crystal; symmetry; functional; ⟨d_NN⟩ (In site, 20-fold coordination) [Å]
Cu₃InS₂; C2/m; DFT-HSE06; 3.662